Computed values

Task: estimate the HSE result for the (010) surface of Na₂MnGeO₄ in Pc (NaMnO-terminated, with O, O and Ge beneath, from the bulk band edges).
Answer: VBM depth below vacuum 5.41 eV

Q: What does r²SCAN+rVV10 with HSE06 band edges give for N substituting for Te (N_{Te}) in Ga₂Te₅ in I4/m (site 8h at 0.19 0.33 0, in the growth that favours it most)?
A: The formation energy for EF in the middle of the band gap is 2.61 eV.

Task: estimate the HSE result for the (100) surface of arsenopyrite-type RhP₂ in P2₁/c (P-terminated, with Rh beneath, from the bulk band edges).
Answer: EA 4.64 eV

Q: What does HSE give for the (11-20) surface of Cu₃VTe₃S in R3m (CuTe-terminated, with CuVTeS beneath, from the bulk band edges)?
A: The VBM depth below vacuum is 4.55 eV.

Task: estimate the r²SCAN result for a neutral Bi-site vacancy (V_{Bi}) in Ca₈Ag₂Bi in C2/m (Bi-rich) (remark: Another defect let the crystal relax to a form that is 14 meV per atom lower, so the crystal is unstable at 0 K, and these numbers are for the undistorted form).
Answer: E_f 2.76 eV

Q: What does r²SCAN+rVV10 with HSE06 band edges give for Ga on Al's site in Sr2GaAlSe5 in Cmc21?
A: The emission linewidth at 300 K for hole capture by the -1 charge state is 0.39 eV.

Q: What does r²SCAN+rVV10 give for the (110) surface of C12H8Cl2CoN4S2 in P-1 (ending in half a plane of H over H)?
A: The tensile surface stress τ averaged over in-plane directions is 0.0 N/m.

Task: estimate the r²SCAN result for the (001) surface of RhRuS₄ in P2₁/c (terminated by 2 S, with RhRu beneath).
Answer: on-site magnetic moment μ of the outermost Rh atoms 0.23 μ_B